| compound | symmetry | case | theory | mean nearest-neighbor separation [Å] | slab thickness between the outermost nuclei [Å] | smallest interatomic separation [Å] |
|---|---|---|---|---|---|---|
| Pd1 Pt1 Si2 | Pmc2_1, #26 | (010) surface, slab thickness = 18.2 Å | PBE | 2.425 | 17.00 | 2.382 |
| Ti2 Zr1 | P6/mmm, #191 | (10-10) surface, slab thickness = 4.0 Å | PBEsol | 2.669 | 2.516 | 2.516 |